formula & case & method & remark & threshold recoil energy (at which the Hf leaves as HfF2O) [eV] \\
\hline
(001) face of monoclinic HfO2, reconstructed while bare and then modified by replacing O with 2 F at 2.8 per nm² & recoil ejection of HfF2 from the surface, kick along the outward normal to the entire HfF2 group with the ligands it shares with neighbours, 4 Hf–O and 2 F–Hf surface bonds, Hf 1.21 Å beneath the top atom, cell area 1.06 nm², 0 K & r2SCAN molecular dynamics & not checked against measurements; may be off, as the trajectory didn't conserve energy well; the threshold for a recoil of one of its atoms alone could be quite different & 21.1 \\